According to r2SCAN, trigonal Ta22TlGa5SnC16 (P3m1, no. 156) has a minimum plasma energy ħω_p over all directions of 0.82 eV, a largest principal value of the plasma frequency tensor of 3.38 eV, an intraband plasma frequency for a-axis polarisation of 3.38 eV, an ωp (E ∥ b) of 3.38 eV, a ħω_p,c of 0.82 eV and a vF (rms) of 3.88 10⁵ m/s.
At the r2SCAN level, hexagonal La3Ge5 (P-62c, no. 190) shows a minimum plasma energy ħω_p over all directions of 1.23 eV, a largest principal value of the plasma frequency tensor of 2.92 eV, an intraband plasma frequency for a-axis polarisation of 2.92 eV, an ωp (E ∥ b) of 2.92 eV, a ħω_p,c of 1.23 eV and a vF (rms) of 4.95 10⁵ m/s.
At the r2SCAN level, orthorhombic ScTaW2C4 (Pnma, no. 62) shows a minimum plasma energy ħω_p over all directions of 1.09 eV, a largest principal value of the plasma frequency tensor of 1.73 eV, an intraband plasma frequency for a-axis polarisation of 1.09 eV, an ωp (E ∥ b) of 1.73 eV, a ħω_p,c of 1.68 eV and a vF (rms) of 3.17 10⁵ m/s.
According to r2SCAN, orthorhombic Hf3GeSi5 (Cmcm, no. 63) has a minimum plasma energy ħω_p over all directions of 2.44 eV, a largest principal value of the plasma frequency tensor of 4.16 eV, an intraband plasma frequency for a-axis polarisation of 3.64 eV, an ωp (E ∥ b) of 2.44 eV, a ħω_p,c of 4.16 eV and a vF (rms) of 5.94 10⁵ m/s.